compound  symmetry  method  calculated band gap [eV]
Bi2Ta3Te5  I-43m, #217  HSE06  0.71